Task: estimate the DFT-PBE result for CdZn6O7 (#44).
Answer: m_e* 0.08 mₑ